Calculated properties

[RPBE] boundary diffusion of Ge along the commensurate (coincidence) Cu(111)/3C-SiC(111) interface, Si termination, domain-matched at 13:9 surface unit cells, 13.9° twist, SiC carrying strains of -1.4% and -1.4% (remark: the same calculation in r2SCAN missed its lab check; an idealized interface): migration barrier of the pair of substitutional Ge and a vacancy on Cu sites (along [-101]) = 0.78 eV, migration barrier of the pair of substitutional Ge and a vacancy on Cu sites (along [1-21]) = 0.78 eV